With r2SCAN meta-GGA, we obtain for tellurium-doped P6₃mc GaN with 2.08% substitution on the nitrogen sublattice (9.2×10²⁰ dopant atoms/cm³) (periodic array of neutral dopants, at the undoped r2SCAN lattice, site symmetry 3m) (remark: not checked against measurements) a mean NN distance dNN of Te of 2.434 angstrom, a min. NN distance of Te of 2.429 angstrom, a largest distance from Te to a nearest neighbor of 2.450 angstrom, a shift of Te away from its nominal lattice site of 0.06 angstrom and an average nearest-neighbor distance of the replaced atom in the undoped crystal of 1.948 angstrom.